Within ωB97M-V//r2SCAN+rVV10 with a CCSD(T) cluster correction, the reaction O-VOCl2* + H → O-VOCl* + HCl (ligand's removal by a hydrogen atom; following O-H* + VOCl3 → O-VOCl2* + HCl; the grafted V is bonded to one O of the surface) on alpha-cristobalite SiO$_2$ (101) surface, single silanol coverage 4.9 /nm² (slab model with a 1.63 nm² lateral cell) (remark: not checked against measurements) is found to have an energy required to desorb the gaseous product of 0.37 eV.